Calculations on cubic NiCuAl in F-43m with PET-OMat-S (machine-learned potential) yield a compression modulus of 114 GPa. Calculations on Li2TaSbO6 in R-3 with SevenNet-0 (machine-learned potential) yield a compression modulus of 137 GPa. Calculations on orthorhombic CaZn2NSb in Pmmm with PET-OMAD-S (machine-learned potential) yield a compression modulus of 74 GPa. Calculations on trigonal Al2NP in P3m1 with PBE yield a compression modulus of 111 GPa. With PBE, we obtain for NbGe in Fm-3m a compression modulus of 140 GPa. Calculations on cubic Fe3Si in Fm-3m with PBE yield a compression modulus of 215 GPa. With PET-OMat-S (machine-learned potential), we obtain for SiGe in P-6m2 a compression modulus of 73 GPa. Calculations on orthorhombic Pb2BiVO6 in Amm2 with SevenNet-0 (machine-learned potential) yield a compression modulus of 30 GPa.